- underdense amorphous InGaZnO4 of density 5.24 g/cm³, O atom (neighbours Ga at 1.87 Å (which has 3 O), In at 2.12 Å (4 O), In at 2.16 Å (4 O); 1.98 Å from the defect) at an O vacancy (charge +1; the missing O was bonded to 1 In, 1 Ga and 1 Zn; nearest metals Ga at 1.5 Å, Zn at 2.0 Å, In at 2.4 Å, Zn at 3.0 Å and In at 3.6 Å): LAK on r²SCAN geometries (remark: a learned potential made the glass; this form is never the stable one in HSE06) site-projected s spin magnetisation (PAW sphere) 0.006 electrons, p-electron spin moment of the atom within its PAW sphere 0.064 electrons
- SiMe3Cl adsorbed on bare monoclinic HfO2(001), coverage 0.95 per nm², intact: ωB97M-V//r²SCAN+rVV10 (remark: not checked against measurements; the surface is metastable, as it has a lower form; at best metastable, as a reacted form is lower in r2SCAN+rVV10; a bond of the surface opens) adsorption energy E_ads (negative = exothermic) -1.38 eV
- surface step NH3* + Cl* ⟶ NH2* + HCl* on RuAl(100) terminated by Al: harmonic transition-state theory on rev-vdW-DF2 (remark: this method missed its lab check on barriers; a lower minimum lies just before the saddle) log10 of the forward rate constant in site⁻¹ s⁻¹ at 200 °C and unit coverages -3.8, log10 of the forward rate constant in site⁻¹ s⁻¹ at 300 °C and unit coverages -1.0, log10 of the forward rate constant in site⁻¹ s⁻¹ at 400 °C and unit coverages 1.0
- reaction step NiCl2* + Al(CH3CH(CH2)CH3)2* → NiCl* + Al(CH3CH(CH2)CH3)2Cl* on NiAl(110) with both Al and Ni in the terminating layer: harmonic transition-state theory on r²SCAN+rVV10//rev-vdW-DF2 (remark: the same calculation in rev-vdW-DF2 missed its lab check on barriers; the saddle has no imaginary mode on a rigid slab) log10 of the forward rate constant in site⁻¹ s⁻¹ at 200 °C and unit coverages 8.2, log10 of the forward rate constant in site⁻¹ s⁻¹ at 300 °C and unit coverages 8.9, log10 of the forward rate constant in site⁻¹ s⁻¹ at 400 °C and unit coverages 9.4, 300 °C reverse rate constant per site at unit coverages, log10(k/s⁻¹) 10.1
- the reaction RhH(PF3)4(g) + SiCl4(g) + 3/2 H2(g) → RhSi(s) + 4 PF3(g) + 4 HCl(g): rev-vdW-DF2 (remark: this method missed its lab check, putting depositions too far uphill) ZPE-uncorrected reaction energy (electronic energies only) 3.25 eV, Δ_rG at 200 °C, p_i = 1 bar for every gas -0.35 eV, Δ_rG at 300 °C, p_i = 1 bar for every gas -1.04 eV, Δ_rG at 400 °C, p_i = 1 bar for every gas -1.73 eV
- amorphous In-Ga-Zn oxide (In:Ga:Zn = 2:1:1), In atom (bonded to 5 O; 3.30 Å from the defect) at interstitial H (charge -1; as H on metal; nearest metals Zn at 1.7 Å, Zn at 1.7 Å, In at 2.5 Å, Ga at 3.0 Å and Zn at 3.2 Å): HSE06 on r²SCAN geometries (remark: such values missed their lab check, which had only other elements; a learned potential made the glass; usually not the lowest form at this charge) ¹¹⁵In C_Q 295 MHz
- clean CoSi2(111) with the surface stacking sequence Si/Co/Si, Cl atom (in Cl3Ta; bonded to Ta, and to Co and Si of the surface) of reacted TaCl5 (split into Cl3Ta (on Co and Si), Cl (on Si) and Cl (on Co and Si)), coverage 0.91 per nm²: PBEsol ΔSCF on r²SCAN+rVV10 geometries (remark: its lab check passed, but had no case like this; other products may be lower) Cl 2p3/2 core-level binding energy (CLBE, Fermi-level reference, aligned to one measured peak) 199.45 eV
- a-In–Ga–Zn–O with cation ratio In:Ga:Zn = 2:3:1, O atom (bonded to 3 In and 1 Ga; 3.12 Å from the defect) at interstitial H (charge +1; as a hydroxyl; nearest metals In at 2.7 Å, In at 2.8 Å, In at 2.9 Å, In at 2.9 Å and In at 3.0 Å): LAK on r²SCAN geometries (remark: such values missed their lab check; a learned potential made the glass) ¹⁷O NMR quadrupolar coupling parameter C_Q 2.36 MHz
- aluminum nitride (AlN), C interstitial (C_i), charge -2, Cs symmetry, local vibrational mode: the 2nd highest of 2: DFT-r2SCAN (remark: may lie within the host's longitudinal optical band) ν_harm 917 cm-1
- [CaF(H2O)7]+ in water, dodecahedral, singlet: B3LYP-D4/C-PCM with no outer waters max. harmonic vib. freq. 3854 cm-1
- subsurface interstitial P under the Rh(110) surface, 1.6 P atoms/nm², most stable site 2.15 to 4.3 Å deep: rev-vdW-DF2 (remark: metastable, as a structure with a displaced host atom lies lower) largest shift in a host atom's position 0.39 Å, elastic energy of the host crystal 2.76 eV
- gas-phase dissociative ionization e⁻ + C5Me5H → C10H15 (SMILES [CH2]C1=C(C)C(C)C(C)=C1C) + H⁺ + 2 e⁻, parent molecule: pentamethylcyclopentadiene: r²SCAN-D4//ωB97X-D3(BJ) E_th (thermochemical, 0 K) 16.95 eV
- adsorbed Al(C2H5)3F on Al/Rh-terminated RhAl(110): rev-vdW-DF2 (remark: a bond is so stretched that an adsorbate may be little more than its pieces) intra-adsorbate Al–F bond length 1.86 Å
- clean W(110), HfCl4 adsorbed on a full inhibitor layer of pentanenitrile (bound by BuCN → C5H8N* + ½ H2; 2.7 per nm²), less one molecule per cell,, 1.48 nm² cell: transition-state theory on rev-vdW-DF2//r²SCAN+rVV10 (remark: not checked against measurements; with estimated vibrations) Arrhenius activation energy for molecular desorption (250 °C) 2.09 eV, log10 k_des (k_des in s⁻¹) for desorption of the intact molecule at 150 °C -6.6, log10 k_des (k_des in s⁻¹) for desorption of the intact molecule at 250 °C -1.8, log10 k_des (k_des in s⁻¹) for desorption of the intact molecule at 350 °C 1.4
- amorphous In-Ga-Zn oxide (In:Ga:Zn = 1:1:2), In atom (neighbours O at 2.08, 2.14, 2.23, 2.26, 2.27 and 2.36 Å; nearest metal Zn at 2.99 Å; 5.22 Å from the defect) at an O vacancy holding one H (charge 0; as H on metal; the missing O was bonded to 1 Ga and 2 Zn; nearest metals Ga at 1.8 Å, Zn at 2.1 Å, Zn at 2.7 Å, Zn at 2.8 Å and Zn at 3.7 Å): LAK on r²SCAN geometries (remark: not checked against measurements; a learned potential made the glass; it may ionize in a larger cell; the isotropic part lacks core polarization; this form is never the stable one in HSE06) Fermi contact term for ¹¹⁵In 93.0 MHz, principal ¹¹⁵In hyperfine coupling constant of least magnitude 91.0 MHz, ¹¹⁵In hyperfine coupling tensor principal component (intermediate in magnitude) 91.0 MHz, ¹¹⁵In A-tensor principal value (largest by absolute value) 96.0 MHz
- gas-phase reaction SiH3(OtBu) → SiH2(OtBu) + H: ωB97M-V//PBE0-D3(BJ) in PySCF bond strength as the dissociation enthalpy at T = 298 K 388.5 kJ mol⁻¹
- dissociative electron ionisation of an isolated YH3 molecule into YH2⁺, atomic hydrogen and 2 outgoing electrons: r²SCAN-D4//ωB97X-D3(BJ) (remark: not checked against measurements) E_th (thermochemical, 0 K) 9.16 eV
- the gas-phase dissociative ionization e⁻ + Si(iBu)F3 → SiF3⁺ + iBu + 2 e⁻: PBE0-D3(BJ)//ωB97X-D3(BJ) (remark: not checked against measurements) E_th (thermochemical, 0 K) 13.29 eV
- the transition state of the gas-phase ligand exchange CuCl + SiH(CH3)3 → CuH + SiCl(CH3)3, singlet path: ωB97X-D3(BJ) bond-breaking Cu···Cl distance 2.11 Å, Mayer bond order of the breaking Cu–Cl bond 0.76, bond-breaking Si···H distance 2.88 Å, Mayer bond order of the breaking Si–H bond 0.06, interatomic distance R(Cu-H) of the incipient bond 1.49 Å, Mayer bond order between the bond-forming Cu and H atoms 0.88
- SiO2/Si(111) interface, Si atom (bonded to 1 H at 1.50 Å and 4 O at 1.65 to 1.78 Å; bonded to the added H; 5.1 Å into the amorphous SiO2 from the interface) at interstitial H (charge -1; 6.0 Å into the amorphous SiO2 from the interface) in a stack: HSE06 ΔSCF (remark: atoms' shifts narrowly missed their lab check; one small model of the interface; the frozen core made Si's shifts 12% too large in test molecules; includes this model's interface dipole) Si 2p core-level binding-energy shift ΔE_B from the average peak position inside the pristine silicon 1.80 eV
- the second transition state in the aqueous cleavage of the Si-O bond of Si(OH)3-OTi(OH)3 (a cluster model of a silicate of Ti) by water, 3 further explicit waters, in pure water, associative path; at this point: Si-O breaks: ωB97M-V/SMD//B3LYP-D4 Si-O WBO (bond to leaving group) 0.25, IAO partial charge of the central Si 1.89 e, q_IAO(leaving O) -0.71 e
- Si2H5 + SiH3 dissociation channel of the isolated Si3H8 molecule: r²SCAN-D4//ωB97X-D3(BJ) (remark: not checked against measurements) BDE at 0 K 2.96 eV
- molecular O2 at an interstitial site in a-In-Ga-O (In:Ga atomic ratio 3:1), at a site beside a void where it rests at charge 0 as a triplet O2 molecule, with O bonded to no metal, and O bonded to no metal: DD-PBE0 (remark: a learned potential made the glass; not checked against measurements, and a related check on crystals missed; one site in one model) effective electron correlation energy (U) 0.11 eV
- free-standing (101) slab of tetragonal (P42/nmc) HfO2 with 6 cation layers, indexed on a 3.6 × 3.6 × 5.2 Å cell, bare, doped with 1 Be for Hf and 1 O vacancy per 45 Å² cell, dopants in the outermost cation layer: PBEsol on r²SCAN+rVV10 geometries (remark: the same calculation in r2SCAN+rVV10 missed its lab check; the doped film is only metastable; the doped film is only metastable with the dopants in the middle) segregation energy from the film's middle (negative if favorable) -1.893 eV per Be
- vapor-phase elimination of atomic I from SiH2ClI to give SiH2Cl: ωB97M-V//ωB97X-D3(BJ) (remark: not checked against measurements) BDE at 0 K 3.14 eV
- the gas-phase ion-pair formation e⁻ + ReO(NH2) → Re(NH2)⁺ + O⁻ + e⁻: B2GP-PLYP-D3(BJ)//ωB97X-D3(BJ) (remark: not checked against measurements) E_th (thermochemical, 0 K) 12.79 eV
- pair of neutral Ne and Pb atoms in vacuum, lowest electronic state found, head-on collision, by centre-of-mass energy: scalar-relativistic ωB97M-V (remark: not checked against measurements) distance of closest approach at 300 eV 0.770 Å, distance of closest approach at 1000 eV 0.540 Å, distance of closest approach at 3000 eV 0.3688 Å
- perovskite SrTiO3 with 1 Ba for Sr in 4 formula units, (111) film at +2% biaxial strain, space group Pm, pseudocubic axes a ≤ b ≤ c, single domain at 0 K and fixed strain: DFT (LDA) (remark: the same calculation in r2SCAN+rVV10 missed its lab check; for one orientation of the dopants; the cell is polar, so this may be a frozen ferroelectric's response; its symmetry isn't settled; omits the quantum motion that keeps real SrTiO3 non-polar) static relative permittivity ε_r (lowest principal value) 67.2, intermediate principal static dielectric constant 97.4, static dielectric constant κ along the highest-permittivity principal axis 224
- reaction in which peracetic acid oxidizes the Si–Sn bond of the SiGeSn model cluster SiH2(OH)–SnH3 in water, 3 further explicit waters, etchant at 1 mol/L, multistep oxidation: ωB97M-V/SMD//B3LYP-D4 (remark: this method missed its lab check) electronic energy of the reactant complex relative to the isolated reactants -39.9 kJ mol⁻¹, relative electronic energy of TS1 (Si–O formation and 2 H transfers, separated reactants taken as zero) 10.7 kJ mol⁻¹, electronic energy of the adduct intermediate relative to the separated reactants 5.4 kJ mol⁻¹, electronic energy of the second transition state relative to the separated reactants (Sn-O forms, Si-Sn breaks, O-O breaks and H transfer) 19.6 kJ/mol, electronic energy of the post-reaction complex with respect to the separated reactants -510.1 kJ mol⁻¹
- amorphous In-Ga-Zn oxide (In:Ga:Zn = 10:1:1), O atom (bonded to 4 In; 3.40 Å from the defect) at an O vacancy (charge 0; the missing O was bonded to 2 In and 1 Ga; nearest metals Ga at 1.8 Å, In at 2.1 Å, In at 2.6 Å, In at 3.1 Å and In at 3.2 Å): LAK on r²SCAN geometries (remark: such values missed their lab check; a learned potential made the glass; it may ionize in a larger cell) ¹⁷O NMR quadrupolar coupling parameter C_Q 2.95 MHz
- Ir3 Mg1 Si7 (R-3c), r2SCAN structure: PBEsol + Boltzmann transport with a constant relaxation time (remark: the same calculation in r2SCAN missed its lab check on Hall coefficients for a constant mean free path) initial slope dρ_H/dB of the ordinary Hall resistivity for B ∥ a at 295 K (negative if electron-like) 8.45 ×10⁻¹⁰ m³/C, ordinary part of the weak-field Hall coefficient at 295 K for H//c (R_H < 0 if electron-like) 9.82 ×10⁻¹⁰ m³/C, ordinary Hall effect (OHE) coefficient averaged over orientations at 295 K (weak field, negative for electrons) 8.91 ×10⁻¹⁰ m³/C
- the reaction Al(N(CH3)2)3Cl* → Al(N(CH3)2)2Cl* + N(CH3)2* on Al/Ir-terminated IrAl(110): r²SCAN+rVV10//rev-vdW-DF2 (remark: this method puts whole depositions too far uphill) reaction energy E_rxn, non-interacting separate adsorbates -0.49 eV